compound, symmetry, case, functional, heat of formation [eV atom⁻¹]
orthorhombic ScAs₃Se₆, "Pmn2₁, No. 31", -, r²SCAN+rVV10, -0.56
tetragonal iron palladium zinc arsenide (FePd₂ZnAs), "P4/nmm, No. 129", -, r²SCAN, -0.29
hexagonal zirconium vanadium germanide (ZrVGe), "P6̄2m, No. 189", -, r²SCAN, -0.69
triclinic Cu₅C₂S, "P1, No. 1", spin-paired calculation, r²SCAN, 0.00
orthorhombic YSi₂N₃, "Pnma, No. 62", -, r²SCAN, -1.23
orthorhombic tantalum boride (Ta₇B₂), "Cmmm, No. 65", -, r²SCAN, -0.39
Co5Ga8, Pm-3m, -, r²SCAN, -0.13
tetragonal hafnium zirconium oxide (HfZr₂O₆), "I4₁/amd, No. 141", -, r²SCAN, -3.72